Simulation summary

We ran r2SCAN+rVV10 on cubic lead sulfide (100) covered by orthorhombic iridium monosilicide (101) (remark: this method failed a lab check: work of separation) and found that its work of separation is 1.12 J/m2.

We ran r2SCAN+rVV10 on Pnma Ca3AsN(100) on R-3m CuRhO2(10-14) and found that its work of separation is 1.76 J/m2.

When cubic silicon(111) covered by trigonal tin disulfide (0001) is calculated with r2SCAN+rVV10, the work of separation is 1.56 J/m2 and the interfacial dipole shift is 1.15 eV.

When marcasite-type nickel diantimonide (110) covered by monoclinic cobalt monogermanide (001) is calculated with r2SCAN+rVV10 (remark: the work of separation and contact potential missed their lab checks), the work of separation is 2.38 J/m2 and the work function difference (CoGe minus NiSb2) is -0.54 eV.

When P4/mmm K2PtCl4(111) on Pn-3m SiC2N4(110) is calculated with r2SCAN+rVV10, the work of separation is 0.19 J/m2 and the minimum interfacial distance is 2.89 Å.

We ran r2SCAN+rVV10 on the potassium(110)–dimolybdenum carbide (101) interface and found that its work of separation is 1.00 J/m2, its effective work of adhesion min(W_sep, 2γ_metal) is 0.27 J/m2 and its θc is 0 degrees.

We ran r2SCAN+rVV10 on monoclinic V2Se9(110) covered by hexagonal CaTa4O11(11-20) and found that its work of separation is 0.41 J/m2.

We ran r2SCAN+rVV10 on R-3 Ba2BiSbO6(01-12) on I4/mmm PbF4(001) and found that its work of separation is 2.32 J/m2 and its minimum interfacial distance is 2.58 Å.

When orthorhombic Si2CN4(100) covered by cubic carbon(110) is calculated with r2SCAN+rVV10, the work of separation is 2.34 J/m2 and the interfacial dipole shift is 0.19 eV.

When cubic zinc diselenide (100) covered by orthorhombic Ba3P4(100) is calculated with r2SCAN+rVV10, the work of separation is 0.71 J/m2 and the interfacial dipole shift is -1.95 eV.

We ran r2SCAN+rVV10 on cubic potassium hexachloropalladate(IV) (111) covered by cubic silicon(111) and found that its work of separation is 1.53 J/m2 and its interfacial dipole shift is -1.58 eV.

When cubic aluminum phosphide (110) covered by cubic copper niobium sulfide (110) is calculated with r2SCAN+rVV10, the work of separation is 0.82 J/m2 and the interfacial dipole shift is 1.16 eV.